{"formula": "CPbSiSn", "sg": "Pmm2", "case": "nanosheet, 1 layer", "xc": "rev-vdW-DF2", "mean distance to the nearest neighbour [Å]": 2.207, "height between the outermost atoms [Å]": 4.788, "lattice constant a [Å]": 3.117, "lattice constant b [Å]": 3.424}
{"formula": "NiAs-type PtSn (11-20)", "sg": "P6₃/mmc", "case": "8.2 Å film", "xc": "GGA-PBEsol", "mean distance to the nearest neighbour [Å]": 2.673, "distance between the film's outermost nuclei [Å]": 6.316, "shortest distance between two atoms [Å]": 2.644}
{"formula": "Ag₂Sc (001)", "sg": "I4/mmm", "case": "13.5 Å film", "xc": "GGA-PBE", "mean distance to the nearest neighbour [Å]": 2.936, "distance between the film's outermost nuclei [Å]": 12.07, "shortest distance between two atoms [Å]": 2.922}
{"formula": "Pt3Se4Te2", "sg": "C2/m", "case": "(010) surface, 5.8 Å film", "xc": "GGA-PBE", "mean distance to the nearest neighbour [Å]": 2.508, "distance between the film's outermost nuclei [Å]": 3.668, "shortest distance between two atoms [Å]": 2.426}
{"formula": "O₂Zr", "case": "(100)-oriented film, about 8 Å thick, with Se for the outermost O", "xc": "GGA-PBEsol", "mean distance to the nearest neighbour [Å]": 2.332, "height between the outermost atoms [Å]": 7.797, "distance from a replaced site to the nearest atom of the rest of the film [Å]": 2.879}
{"formula": "rhombohedral AgSbTe₂ (11-20)", "case": "4.3 Å film", "xc": "GGA-PBEsol", "mean distance to the nearest neighbour [Å]": 2.700, "distance between the film's outermost nuclei [Å]": 2.266, "shortest distance between two atoms [Å]": 2.675}
{"formula": "Au₃K₂ (100)", "sg": "Immm", "case": "9.7 Å film", "xc": "r²SCAN", "mean distance to the nearest neighbour [Å]": 2.952, "distance between the film's outermost nuclei [Å]": 7.974, "shortest distance between two atoms [Å]": 2.661}
{"formula": "In₃NiPd (11-20)", "sg": "P3m1", "case": "4.4 Å film", "xc": "GGA-PBEsol", "mean distance to the nearest neighbour [Å]": 2.670, "distance between the film's outermost nuclei [Å]": 2.668, "shortest distance between two atoms [Å]": 2.641}
{"formula": "CoCu", "sg": "P-6m2", "case": "(11-20) surface, 7.4 Å film", "xc": "GGA-PBEsol", "mean distance to the nearest neighbour [Å]": 2.358, "distance between the film's outermost nuclei [Å]": 6.121, "shortest distance between two atoms [Å]": 2.291}
{"formula": "MnP2SnSe4S2", "case": "sheet", "xc": "LDA", "mean distance to the nearest neighbour [Å]": 2.238, "height between the outermost atoms [Å]": 3.476, "lattice constant a [Å]": 6.354, "lattice constant b [Å]": 11.16, "mean distance from S to its nearest neighbour [Å]": 2.036, "mean distance from Se to its nearest neighbour [Å]": 2.210}
{"formula": "PdSi₂Ti (100)", "sg": "Pmn2₁", "case": "7.8 Å film", "xc": "GGA-PBEsol", "mean distance to the nearest neighbour [Å]": 2.494, "distance between the film's outermost nuclei [Å]": 6.082, "shortest distance between two atoms [Å]": 2.449}
{"formula": "Mo₂S₃Se", "sg": "P2₁/m", "case": "nanosheet, 1 layer", "xc": "r2SCAN+D3(BJ)", "mean distance to the nearest neighbour [Å]": 2.420, "height between the outermost atoms [Å]": 3.264, "lattice constant a [Å]": 3.204, "lattice constant b [Å]": 5.545}